Simulation summary

When the reaction [C2H3O2]* + Ru(dmpd)2 → dmpd* + [C2H3O2]Ru(dmpd) (Ru(dmpd)2 = bis(2,4-dimethylpentadienyl)ruthenium) at a full inhibitor layer of acetic acid (bound by AcOH + OH* → C2H3O2* + H2O; 0.7 per nm²) on amorphous SiO2 with a methylated surface, used as a model of SiOCH, having 2.8 Si-CH3 and 1.4 OH per square nanometer (in-plane cell area 1.45 nm²) is calculated with r2SCAN+rVV10 (remark: not checked against measurements; a higher saddle may lie on the way; a spectator ligand has slipped on or left its metal; from a constrained structure, not a true saddle; one patch of a glass that a learned potential made; the slab may have a lower form), the ΔETS (vs. separated reactants) is 3.07 eV and the activation energy Ea referenced to the adsorbed state is 3.70 eV.
When the reaction [C2H3O2]* + Hf(OtBu)4 → OtBu* + [C2H3O2]Hf(OtBu)3* (Hf(OtBu)4 = tetrakis(tert-butoxo)hafnium) at a full inhibitor layer of acetic acid (bound by AcOH + OH* → C2H3O2* + H2O; 6.7 per nm²), less one molecule per cell, on amorphous HfO2 with 6.7 OH per nm² (1.19 nm² cell) is calculated with optB88-vdW//r2SCAN+rVV10 (remark: not checked against measurements; from a constrained structure, not a true saddle; one patch of a glass that a learned potential made; other bonds change too), the ΔETS (vs. separated reactants) is 0.35 eV.
When the reaction Ti(NMe2)4 → C8H23N4Ti* + H* (by C-H scission; Ti(NMe2)4 = tetrakis(dimethylamido)titanium) at a full inhibitor layer of acetic acid (bound by AcOH → C2H3O2* + ½ H2; 7.6 per nm²) on clean (0001) facet of Ru (in-plane cell area 1.57 nm²) is calculated with optB88-vdW//r2SCAN+rVV10 (remark: not checked against measurements; from a constrained structure, not a true saddle; the inhibitors move aside, over an unknown barrier), the ΔETS (vs. separated reactants) is 3.62 eV, the activation energy Ea referenced to the adsorbed state is 4.38 eV and the change in transition-state energy due to the inhibitor (inhibited − uninhibited, most favorable site on each) is 6.15 eV.
We ran HSE06-D3(BJ)//r2SCAN+rVV10 on the reaction RuO4 → RuO4* (in which the surface's Si-N bond parts) at a full inhibitor layer of pivalic acid (bound by tBuCOOH + NH2* → C5H9O2* + NH3; 3.4 per nm²), less one molecule per cell, on amorphous Si3N4 with 4.3 NH2 and 4.3 NH per 100 Å² of surface (in-plane cell area 1.16 nm²) (remark: not checked against measurements; from a constrained structure, not a true saddle; its edge-sharing tetrahedra may be unusually reactive; one patch of a glass that a learned potential made; the slab has a lower form) and found that its ΔETS (vs. separated reactants) is 5.54 eV, its activation energy Ea referenced to the adsorbed state is 6.23 eV and its change in transition-state energy due to the inhibitor (inhibited − uninhibited, most favorable site on each) is 4.99 eV.
When the reaction HfCl4 → HfCl3* + Cl* at a full inhibitor layer of butanethiol (bound by BuSH → C4H9S* + H*; 4.4 per nm²), less one molecule per cell, on bare NiSi(010) slab cut from the Pnma cell with b as its shortest edge (in-plane cell area 1.13 nm²) is calculated with r2SCAN+rVV10 (remark: not checked against measurements; a higher saddle may lie on the way; other bonds change too; the reference layer relaxed to a lower form; the slab has a lower form), the ΔETS (vs. separated reactants) is -0.47 eV, the activation energy Ea referenced to the adsorbed state is 0.92 eV and the change in transition-state energy due to the inhibitor (inhibited − uninhibited, most favorable site on each) is 1.27 eV.
We ran r2SCAN+rVV10 on the reaction [C6H6N]* + RuCp2 → C5H5* + [C6H6N]Ru(C5H5) (RuCp2 = bis(cyclopentadienyl)ruthenium) at a full inhibitor layer of aniline (bound by aniline → C6H6N* + ½ H2; 5.4 per nm²), less one molecule per cell, on bare Cu(111) (1.48 nm² cell) (remark: not checked against measurements; a higher saddle may lie on the way; a lower path may exist; an inhibitor lifts off the surface, over an unknown barrier; from a constrained structure, not a true saddle) and found that its ΔETS (vs. separated reactants) is 3.41 eV and its activation energy Ea referenced to the adsorbed state is 4.01 eV.
We ran rev-vdW-DF2//r2SCAN+rVV10 on the reaction O-H* + Mo(NMe2)4 → O-Mo(NMe2)3* + HNMe2 (Mo(NMe2)4 = tetrakis(dimethylamido)molybdenum) at a full inhibitor layer of (dimethylamino)trimethylsilane (bound by SiMe3(NMe2) + H* → SiC3H9* + C2H7N; 2.7 per nm²) on amorphous Al2O3 with 7.2×10¹⁴ OH/cm² (in-plane cell area 1.11 nm²) (remark: not checked against measurements; one patch of a glass that a learned potential made; the slab has a lower form) and found that its ΔETS (vs. separated reactants) is 2.14 eV, its activation energy Ea referenced to the adsorbed state is 2.74 eV, its change in transition-state energy due to the inhibitor (inhibited − uninhibited, most favorable site on each) is 3.03 eV, its energy of the adsorbed products relative to the separated reactants is 1.65 eV and its reaction energy between isolated reactants and isolated products is 1.88 eV.
We ran rev-vdW-DF2 on r2SCAN+rVV10 geometries on the reaction Si-OH + H2O → Si-OH + H2O of one molecule with one Si-OH bond in amorphous SiO2 with one OH group per six Si atoms (Si36O75H6 model) (attack at Si with 4 O nearest neighbors, breaking a typical 1.6 Å bond to O, which has 1 H and 1 Si as neighbors and a bond angle of 126°) (remark: barely checked against measurements; the glass is a bond-switching model; probably about 0.2 eV too low, to judge by coupled cluster on molecules) and found that its transition-state energy relative to the gas-phase molecule and pristine glass is 0.83 eV.
When the reaction Hf(NMe2)4 → C8H23HfN4* + H* (by C-H scission; Hf(NMe2)4 = tetrakis(dimethylamido)hafnium) at a full inhibitor layer of isopropanol (bound by iPrOH → C3H7O* + ½ H2; 4.0 per nm²) on clean (110) facet of W (in-plane cell area 1.48 nm²) is calculated with rev-vdW-DF2//r2SCAN+rVV10 (remark: not checked against measurements), the ΔETS (vs. separated reactants) is 0.99 eV, the activation energy Ea referenced to the adsorbed state is 1.59 eV and the change in transition-state energy due to the inhibitor (inhibited − uninhibited, most favorable site on each) is 4.03 eV.
When the reaction [C4H9S]* + Ru(tmm)(CO)3 → [C4H9S]Ru(tmm)(CO)2* + CO (Ru(tmm)(CO)3 = tricarbonyl(trimethylenemethane)ruthenium) at a full inhibitor layer of butanethiol (bound by BuSH → C4H9S* + ½ H2; 5.6 per nm²), less one molecule per cell, on clean (100)-oriented TiN surface (in-plane cell area 1.78 nm²) is calculated with r2SCAN+rVV10 (remark: not checked against measurements; from a constrained structure, not a true saddle; the reference layer relaxed to a lower form), the ΔETS (vs. separated reactants) is 2.78 eV and the activation energy Ea referenced to the adsorbed state is 3.23 eV.
We ran rev-vdW-DF2//r2SCAN+rVV10 on the reaction O-H* + Hf(NMe2)4 → O-Hf(NMe2)3* + HNMe2 (Hf(NMe2)4 = tetrakis(dimethylamido)hafnium) at a full inhibitor layer of (dimethylamino)trimethylsilane (bound by SiMe3(NMe2) + H* → SiC3H9* + C2H7N; 3.4 per nm²), less one molecule per cell, on amorphous TiO2 with 4.1×10¹⁴ OH/cm² (in-plane cell area 1.46 nm²) (remark: not checked against measurements; one patch of a glass that a learned potential made) and found that its ΔETS (vs. separated reactants) is -0.71 eV, its activation energy Ea referenced to the adsorbed state is 0.10 eV, its change in transition-state energy due to the inhibitor (inhibited − uninhibited, most favorable site on each) is 1.06 eV, its energy of the adsorbed products relative to the separated reactants is -1.80 eV and its reaction energy between isolated reactants and isolated products is -1.20 eV.
When the reaction Mo(cht)(CO)3 → Mo(cht)(CO)2* + CO* (Mo(cht)(CO)3 = tricarbonyl(cycloheptatriene)molybdenum) at a full inhibitor layer of butanethiol (bound by BuSH → C4H9S* + ½ H2; 5.9 per nm²), less one molecule per cell, on clean (110) facet of Mo (in-plane cell area 1.54 nm²) is calculated with r2SCAN+rVV10 (remark: not checked against measurements; a higher saddle may lie on the way; from a constrained structure, not a true saddle; other bonds change too; the inhibitors move aside, over an unknown barrier; the top may be a constrained point on the way into the layer), the ΔETS (vs. separated reactants) is 1.52 eV and the change in transition-state energy due to the inhibitor (inhibited − uninhibited, most favorable site on each) is 7.12 eV.
We ran optB88-vdW//r2SCAN+rVV10 on the reaction MoCl5 → MoCl4* + Cl* at a full inhibitor layer of (dimethylamino)trimethylsilane (bound by SiMe3(NMe2) + H* → SiC3H9* + C2H7N; 2.5 per nm²) on model Ru native oxide: disordered RuO2 overlayer on Ru(0001), 3.8 OH per nm² (in-plane cell area 1.57 nm²) (remark: not checked against measurements; its electronic state is in doubt; one patch of a glass that a learned potential made; the top may be a constrained point on the way into the layer) and found that its ΔETS (vs. separated reactants) is 0.27 eV, its activation energy Ea referenced to the adsorbed state is 1.09 eV and its change in transition-state energy due to the inhibitor (inhibited − uninhibited, most favorable site on each) is 2.26 eV.